crystal & space group & system & theory & defect formation energy [eV] \\
\hline
Sn2RuZr6 & P-62m & Zr_Sn⁰ defect, 27-atom supercell, referenced to the pure elements & PBEsol & 1.84 \\